Task: estimate the PBEsol+D3 result for GaSnSe3 (space group P-31m, trigonal) (+0.75% biaxial strain in the (0001) plane).
Answer: density of states within about 0.2 eV of the Fermi level 0.098 states/eV per atom

Q: What does PBEsol give for La2AgIn3 (space group P3m1, trigonal)?
A: The bulk modulus is 61 GPa.

Q: What does HSE06 give for Ba2H3Br (space group P-3m1, trigonal)?
A: The computed band gap is 3.05 eV.

Task: estimate the mBEEF result for BaSrLaCa3 (space group I4/mmm, tetragonal).
Answer: density of states within about 0.4 eV of the Fermi level 1.488 states/eV per atom

Task: estimate the PBEsol result for V2Si (space group I4/mcm).
Answer: elastic constant C33 345.4 GPa, elastic constant C44 126.9 GPa, Poisson's ratio (Hill average) 0.275, longitudinal speed of sound in a polycrystal 7.862 km/s, transverse speed of sound in a polycrystal 4.381 km/s and elastic Debye temperature 618.9 K

Task: estimate the PET-OMat-S (machine-learned potential) result for ordered CuAlTe1.5S0.5 (space group C2, monoclinic).
Answer: shear modulus (Hill average) 24.52 GPa, Young's modulus (Hill average) 64.20 GPa, Poisson's ratio (Hill average) 0.309, longitudinal speed of sound in a polycrystal 4.265 km/s, transverse speed of sound in a polycrystal 2.241 km/s and elastic Debye temperature 254.1 K

Q: What does LDA give for 3R-niobium disulphide?
A: The volume is 18.0 Å³/atom.

Task: estimate the r2SCAN result for CsRbHfCl2I4 (space group Cm).
Answer: volume 40.0 Å³/atom